- ordered ZnSe0.25Te0.75 [No. 160], -1.5% uniaxial strain along [0001]: GGA-PBE cell volume per atom 27.8 A^3/atom
- intermetallic IrCuAl2 [No. 67], -1.2% biaxial strain in the (010) plane: GGA-PBEsol cell volume per atom 13.0 A^3/atom
- ordered Ta0.5Nb0.5VO4 [No. 2], no spin: GGA-PBE cell volume per atom 11.0 A^3/atom
- cobalt platinum silicide (CoPtSi4) [No. 123]: PET-OMat-S (machine-learned potential) cell volume per atom 14.4 A^3/atom
- B3Sb2As [No. 44]: rev-vdW-DF2 cell volume per atom 17.0 A^3/atom
- ordered CrW0.5Mo0.5N2 [No. 8], -1.2% biaxial strain in the (100) plane: GGA-PBE cell volume per atom 9.1 A^3/atom
- Pb4SnSe5 [I4/mmm]: PET-OMAD-S (machine-learned potential) cell volume per atom 28.0 A^3/atom
- intermetallic Ti3MoAl8 [No. 44], -1.5% biaxial strain in the (001) plane: r²SCAN cell volume per atom 15.2 A^3/atom
- manganese cobalt sulfide (MnCoS) [No. 215]: SevenNet-l3i5 (machine-learned potential) cell volume per atom 13.0 A^3/atom
- intermetallic Ag3Cu3Sn2 [No. 38], +0.8% biaxial strain in the (001) plane: PET-OMat-S (machine-learned potential) cell volume per atom 17.2 A^3/atom
- lead zirconium tin oxide (Pb2ZrSnO6) [No. 107], +1% biaxial strain in the (001) plane: GGA-PBE cell volume per atom 14.7 A^3/atom
- tantalum tungsten germanide (TaWGe) [No. 156]: PET-OMAD-S (machine-learned potential) cell volume per atom 17.0 A^3/atom